Simulation summary

vdW-DF3-opt1 run on V2WSi5Ge (C2) (remark: doubtful: it includes the strain energy of another functional's geometry) finished: heat of formation = -0.35 eV atom⁻¹